Crystal, Symmetry, Functional, Computed minimum direct energy gap [eV]
NiGaSbS4, "Pnma, No. 62", r²SCAN+rVV10, 1.06
Sr2Lu2O5, "P2_1/m, No. 11", r²SCAN, 3.05
Rb2ZnCr2Se4, P42/nnm, HSE, 0.37
Y3BO3N2, "Pmmm, No. 47", HSE, 4.11